Computed values

crystal, space group, case, method, remark, result, measured
rhombohedral PtTe, R-3m, -, HISS, -, mean density of states in a window of roughly ±0.4 eV centred on EF 0.348 states/eV per atom, -
chalcopyrite AgAlTe₂, -, -, DFT (r2SCAN), -, isotropic shear modulus μ (Hill approximation) 17.79 GPa; E_Hill 47.44 GPa; elastic stiffness constant C11 63.62 GPa; elastic stiffness constant C12 38.57 GPa; elastic stiffness constant C13 40.52 GPa; elastic stiffness constant C33 60.11 GPa, -
BaPdZn2, Cmcm, "(001) surface, 7.6 Å film", r2SCAN+SOC, -, vacuum work function 3.46 eV, -
monoclinic PbMnBr₄, P2/m, "atomically thin sheet, 2 layers", rVV10, -, total magnetic moment per atom 0.83 Bohr magnetons per atom, -
tetragonal Sc₂NbSi₂, P4/mbm, "Zr_Nb defect, 1 in 6", DFT (r2SCAN), -, "lattice constant a 6.931 Å; unit-cell parameter c 3.777 Å; ⟨dNN⟩ (dopant site, 4-fold coordination) 2.774 Å; relative variation of the volume per atom 1.076 %", -
rhombohedral Ir₂Ni₃, R-3m, -, PET-OMat-S (machine-learned potential), -, elastic stiffness constant C44 108.9 GPa; ν (Hill average) 0.287; polycrystalline P-wave velocity 5.217 km s⁻¹; aggregate shear-wave velocity VS 2.850 km s⁻¹; Debye temperature ΘD from the average sound velocity 406.8 K, -
Ti3MoCu2, P4/mmm, -, EAM (force field), doubtful: it relaxed to a cell whose proportions differ from the given one's by over 8%, atomic volume 15.4 A^3/atom, -
tetragonal MnPd₁₂Sb₃, P4/mmm, "neutral V_Pd defect (site 2 of 5), 32-atom cell", DFT-PBEsol, -, mean density of states in a window of roughly ±0.4 eV centred on EF 0.475 states/eV per atom; spin polarization near EF -2.19 %; cell spin magnetic moment 9.646 μ_B; maximum site-projected spin moment 4.075 μ_B, -
orthorhombic CaPb₂, Pnma, -, hybrid DFT (HSE06), -, atomic volume 31.3 A^3/atom, -
TiAu2, I4/mmm, "Bi substituting for Au, 1 in 18", DFT-PBEsol, -, substitutional energy 2.49 eV, -
tetragonal Si₃Ge₂Sn(100) slab, I-4m2, "6.0 Å film, hydrogen-capped", WC, -, valence band maximum below the vacuum level 4.39 eV, -
rhombohedral InGa₂BP₄, R3m, -, DFT (r2SCAN), -, lattice constant a 3.780 Å; unit-cell parameter c 37.58 Å, -
tetragonal Sr₂YRh₄Sb₃, P-4m2, -, DFT (r2SCAN), -, lattice constant a 4.454 Å; unit-cell parameter c 11.33 Å, -
monoclinic Zn₂Pt₁₉Ag₁₅, Cm, middle pair, hybrid DFT (HSE06), -, mean density of states in a window of roughly ±0.4 eV centred on EF 0.507 states/eV per atom, -
BaRhTeO6, P312, "(11-20) surface, 7.8 Å film", DFT (r2SCAN), -, vacuum work function 5.26 eV, -
CdI2-type SiS₂, P-3m1, "Fe_Si defect, 1 in 9", DFT (r2SCAN), doubtful: it includes the strain energy of another functional's geometry, substitutional energy 0.88 eV, -
trigonal Ca₂Pd₆Sb₃, P31m, "Bi_Sb defect, 1 in 9", DFT-PBEsol, -, mean density of states in a window of roughly ±0.4 eV centred on EF 0.417 states/eV per atom, -
Co2NiRu5Ge2Si6, P1, -, DFT-PBEsol, -, atomic volume 12.5 A^3/atom, -
tetragonal Ti₂Ag, I4/mmm, -, PBEsol+DMFT, -, highest long-lived on-site d-electron moment in the paramagnetic (PM) phase 0.110 μ_B; maximum short-time (τ = 0) d-shell moment 1.681 μ_B, -
Y6In2CO, Fm-3m, "neutral O interstitial, 30-atom cell, from the pure elements", vdW-DF2, doubtful: it includes the strain energy of another functional's geometry, E_form -4.36 eV, -
theta-Al2O3, C2/m, -, DD-RSH-CAM, -, calculated widest band gap in the vicinity of the Fermi level 8.621 eV; calculated E_gap (HOMO-LUMO) 8.621 eV, band gap = 7.4 eV (θ)
tetragonal VNi₂Ga(110) slab, P4/mmm, 7.4 Å film, DFT-PBEsol, -, specific surface energy 2.02 J m⁻², -
orthorhombic Y₂Pt₃CuGe₄, C222, -, DFT (r2SCAN), -, lattice constant a 5.946 Å; unit cell dimension b 5.952 Å; unit-cell parameter c 10.24 Å, -
tetragonal CaMgLa₂(110) slab, P4mm, 5.2 Å film, DFT (r2SCAN), -, mean density of states in a window of roughly ±0.2 eV centred on EF 1.337 states/eV per atom, -
ScOCl, Pmmn, -, rVV10, doubtful, direction-averaged hole mass mh (harmonic mean) 0.893 m_0, -
monoclinic ordered Hg₀.₆Zn₀.₄Se, Cm, "neutral Hg_Se defect (site 4 of 5), 30-atom cell", hybrid DFT (HSE06), -, calculated widest band gap in the vicinity of the Fermi level 0.349 eV; calculated E_gap (HOMO-LUMO) 0.342 eV, -
orthorhombic Sc₂ZrNiAu₂Al₃(010) slab, Amm2, 18.7 Å film, hybrid DFT (HSE06), doubtful: it includes the strain energy of another functional's geometry, specific surface energy 1.75 J m⁻², -
tetragonal ordered Hf₀.₅Zr₀.₅TiAs(100) slab, I4mm, 5.6 Å film, HISS, -, calculated VBM–CBM gap 0.00 eV, -
2H-MoSe₂, P6₃/mmc, "Ge_Mo defect, 1 in 8", DFT (LDA), doubtful, cell spin magnetic moment 0.327 μ_B; maximum site-projected spin moment 0.070 μ_B, -
Cd5ZnS2Se4, P31m, "(10-10) surface, 12.6 Å film", hybrid DFT (HSE06), -, calculated VBM–CBM gap 2.39 eV, -
orthorhombic Ti₃Ir₂Si₃, Cmcm, "neutral V_Ti defect (10-fold site), 48-atom cell", BEEF-vdW, -, mean density of states in a window of roughly ±0.4 eV centred on EF 0.690 states/eV per atom, -
monoclinic NaFeSe₂O₈, C2/m, "Cl_O defect (site 3 of 3), 1 in 24", PBEsol+DMFT, -, highest long-lived on-site d-electron moment in the paramagnetic (PM) phase 4.751 μ_B; maximum short-time (τ = 0) d-shell moment 4.776 μ_B, -